Calculated properties

Task: estimate the r2SCAN+rVV10 result for Ba3Pd4Bi2As2 (P-3m1).
Answer: position of the reflectivity dip 610 nm and reflectivity at the bottom of the spectral dip 39 %